Compound, System, Theory, Remark, Result
a-Al₂O₃ (7.2 OH/nm²), "reaction Ru(tmm)(CO)3 → Ru(tmm)(CO)2* + CO (Ru(tmm)(CO)3 = tricarbonyl(trimethylenemethane)ruthenium) at a full inhibitor layer of acetic acid (bound by AcOH + OH* → C2H3O2* + H2O; 5.4 per nm²), less one molecule per cell,, 1.11 nm² cell, gas at 10 Pa", transition-state theory on rev-vdW-DF2//r2SCAN+rVV10, "not checked against measurements; from a constrained structure, not a true saddle; one patch of a glass that a learned potential made; the reference layer relaxed to a lower form; the slab has a lower form; with estimated vibrations", log10 of the forward rate constant from the adsorbed state (s⁻¹) at 250 °C -19.8
non-crystalline Si₃N₄ with 4.3 surface NH₂ and 4.3 surface NH per square nanometer, "reaction [CH3O3S]* + Hf(NMe2)4 → NMe2* + [CH3O3S]Hf(NMe2)3 (Hf(NMe2)4 = tetrakis(dimethylamido)hafnium) at a full inhibitor layer of methanesulfonic acid (bound by MeSO3H + NH2* → CH3SO3* + NH3; 3.4 per nm²), 1.16 nm² cell, gas at 10 Pa", transition-state theory on rev-vdW-DF2//r2SCAN+rVV10, not checked against measurements; a higher saddle may lie on the way; an unconfirmed saddle; its edge-sharing tetrahedra may be unusually reactive; one patch of a glass that a learned potential made; the slab has a lower form; with estimated vibrations, log10 of the forward rate constant from the adsorbed state (s⁻¹) at 250 °C -22.8
clean (111) facet of Cu, "reaction FC6H4NH2 → C6H5FN* + H* (by C-H scission), 0.88 nm² cell, gas at 10 Pa", transition-state theory on optB88-vdW//r2SCAN+rVV10, r2SCAN+rVV10 missed its lab check on sticking probabilities, log10 of the forward rate constant from the adsorbed state (s⁻¹) at 250 °C -1.0
bare Ru(0001), "reaction Ta(NtBu)(NMe2)3 → Ta(NMe2)3* + NtBu* (Ta(NtBu)(NMe2)3 = (tert-butylimido)tris(dimethylamido)tantalum), 1.01 nm² cell, gas at 10 Pa", transition-state theory on rev-vdW-DF2//r2SCAN+rVV10, this method missed its lab check on sticking probabilities; crowded by its periodic images; with estimated vibrations, log10 of the forward rate constant from the adsorbed state (s⁻¹) at 250 °C 6.1
"AlN(0001), with NH2 on three in four of the top Al atoms and NH3 on the rest", "reaction N-H* + MoO2Cl2 → N-MoOCl2(OH)*, 1.00 nm² cell, gas at 10 Pa", transition-state theory on optB88-vdW//r2SCAN+rVV10, r2SCAN+rVV10 missed its lab check on sticking probabilities; a higher saddle may lie on the way; includes a surface proton's move; other bonds change too; the polar slab has an unscreened field; with estimated vibrations, log10 of the forward rate constant from the adsorbed state (s⁻¹) at 250 °C 9.8
a-HfO₂ (6.7 OH/nm²), "reaction HfCl4 → HfCl3* + Cl* at a full inhibitor layer of iodoethane (bound by EtI → C2H5* + I*; 1.7 per nm²), less one molecule per cell,, 1.19 nm² cell, gas at 10 Pa", transition-state theory on rev-vdW-DF2//r2SCAN+rVV10, not checked against measurements; one patch of a glass that a learned potential made; with estimated vibrations, log10 of the forward rate constant from the adsorbed state (s⁻¹) at 250 °C 0.4
clean (110) facet of W, "reaction [C3H8N]* + Hf(NMe2)4 → NMe2* + [C3H8N]Hf(NMe2)3* (Hf(NMe2)4 = tetrakis(dimethylamido)hafnium) at a full inhibitor layer of trimethylamine (bound by NMe3 → C3H8N* + ½ H2; 3.4 per nm²), 1.48 nm² cell, gas at 10 Pa", transition-state theory on rev-vdW-DF2//r2SCAN+rVV10, "not checked against measurements; a structure isn't fully relaxed; from a constrained structure, not a true saddle; with estimated vibrations", log10 of the forward rate constant from the adsorbed state (s⁻¹) at 250 °C -16.0
pristine (100) surface of TiN, "reaction Hf(NMe2)4 → C8H23HfN4* + H* (by C-H scission, on the surface's metal atoms; Hf(NMe2)4 = tetrakis(dimethylamido)hafnium) at a full inhibitor layer of butylphosphonic acid (bound by BuPO3H2 → PC4H10O3* + ½ H2; 5.6 per nm²), less one molecule per cell,, 1.78 nm² cell, gas at 10 Pa", transition-state theory on rev-vdW-DF2//r2SCAN+rVV10, "not checked against measurements; from a constrained structure, not a true saddle; with estimated vibrations", log10 of the forward rate constant from the adsorbed state (s⁻¹) at 250 °C -29.5
wurtzite CoO(0001) with 5.7 bridging OH per nm² (a model of cobalt's native oxide), "reaction Hf(NEtMe)4 → Hf(NEtMe)3* + NEtMe* (with further changes of bonds; Hf(NEtMe)4 = tetrakis(ethylmethylamido)hafnium), 1.40 nm² cell, gas at 10 Pa", transition-state theory on HSE06-D3(BJ)//r2SCAN+rVV10, r2SCAN+rVV10 missed its lab check on sticking probabilities; a higher saddle may lie on the way; includes a rearrangement of the surface; with estimated vibrations, log10 of the forward rate constant from the adsorbed state (s⁻¹) at 250 °C 5.5
"methylated a-SiO₂ slab modeling SiOCH, bearing 2.8 Si-CH₃ groups and 1.4 OH groups per nm²", "reaction HCOOH → O2CH* + H* (by O-H scission, opening one of the surface's Si-O bonds), 1.45 nm² cell, gas at 10 Pa", transition-state theory on optB88-vdW//r2SCAN+rVV10, r2SCAN+rVV10 missed its lab check on sticking probabilities; one patch of a glass that a learned potential made; the slab may have a lower form; with estimated vibrations, log10 of the forward rate constant from the adsorbed state (s⁻¹) at 250 °C -4.2
"Si(100)-(2×1), with one H on each dimer atom", "reaction Si-H* + Hf(NEtMe)4 → Si-NEtMe* + HfH(NEtMe)3 (Hf(NEtMe)4 = tetrakis(ethylmethylamido)hafnium), 1.18 nm² cell, gas at 10 Pa", transition-state theory on rev-vdW-DF2//r2SCAN+rVV10, "this method missed its lab check on sticking probabilities; a higher saddle may lie on the way; an unconfirmed saddle; crowded by its periodic images; from a constrained structure, not a true saddle; with estimated vibrations", log10 of the forward rate constant from the adsorbed state (s⁻¹) at 250 °C 1.4
clean (111) facet of Pt, "reaction EtOH → OEt* + H* (by O-H scission; EtOH = ethanol), 1.07 nm² cell, gas at 10 Pa", transition-state theory on rev-vdW-DF2//r2SCAN+rVV10, this method missed its lab check on sticking probabilities; its electronic state is in doubt; with estimated vibrations, log10 of the forward rate constant from the adsorbed state (s⁻¹) at 250 °C 5.9
"hydroxylated monoclinic ZrO2(-111), with 4.5 bridging OH per nm²", "reaction RuCp2 → Ru(C5H5)* + C5H5* (RuCp2 = bis(cyclopentadienyl)ruthenium), 1.33 nm² cell, gas at 10 Pa", transition-state theory on ωB97M-V//r2SCAN+rVV10, r2SCAN+rVV10 missed its lab check on sticking probabilities; the saddle may be that of another motion; with estimated vibrations, log10 of the forward rate constant from the adsorbed state (s⁻¹) at 250 °C -9.5
clean (110) facet of Mo, "reaction Mo(NtBu)2(NMe2)2 → Mo(NtBu)2(NMe2)* + NMe2* (Mo(NtBu)2(NMe2)2 = bis(tert-butylimido)bis(dimethylamido)molybdenum) at a full inhibitor layer of trimethoxy(propyl)silane (bound by Si(nPr)(OMe)3 → SiC5H13O2* + CH2O* + ½ H2; 2.0 per nm²), less one molecule per cell,, 1.54 nm² cell, gas at 10 Pa", transition-state theory on optB88-vdW//r2SCAN+rVV10, "not checked against measurements; from a constrained structure, not a true saddle; the inhibitors move aside, over an unknown barrier; the top may be a constrained point on the way into the layer; with estimated vibrations", log10 of the forward rate constant from the adsorbed state (s⁻¹) at 250 °C -13.4
a-TiO₂ (4.1 OH/nm²), "reaction O-[C5H13O2Si]* + MoO2Cl2 → O-MoOCl2(O[C5H13O2Si])* at a full inhibitor layer of trimethoxy(propyl)silane (bound by Si(nPr)(OMe)3 + H* → SiC5H13O2* + CH4O; 2.0 per nm²), 1.46 nm² cell, gas at 10 Pa", transition-state theory on rev-vdW-DF2//r2SCAN+rVV10, not checked against measurements; an unconfirmed saddle; one patch of a glass that a learned potential made; with estimated vibrations, log10 of the forward rate constant from the adsorbed state (s⁻¹) at 400 °C -1.1
"Cu₂O(100) with a bridging OH density of 5.6 nm⁻², as a model of the native oxide on Cu", "reaction O-H* + Ru(tmm)(CO)3 → O-Ru(CO)3(tmm·H)* (Ru(tmm)(CO)3 = tricarbonyl(trimethylenemethane)ruthenium) at a full inhibitor layer of aniline (bound by aniline + OH* → C6H6N* + H2O; 4.2 per nm²), less one molecule per cell,, 1.43 nm² cell, gas at 10 Pa", transition-state theory on optB88-vdW//r2SCAN+rVV10, "not checked against measurements; from a constrained structure, not a true saddle; with estimated vibrations", log10 of the forward rate constant from the adsorbed state (s⁻¹) at 250 °C -5.4
amorphous WO₃ with 4.1 × 10¹⁴ OH/cm² (model of W native oxide), "reaction Ru(dmbd)(CO)3 → C9H9O3Ru* + H* (by C-H scission; Ru(dmbd)(CO)3 = tricarbonyl(2,3-dimethylbutadiene)ruthenium), 1.46 nm² cell, gas at 10 Pa", transition-state theory on rev-vdW-DF2//r2SCAN+rVV10, this method missed its lab check on sticking probabilities; one patch of a glass that a learned potential made; with estimated vibrations, log10 of the forward rate constant from the adsorbed state (s⁻¹) at 250 °C -5.4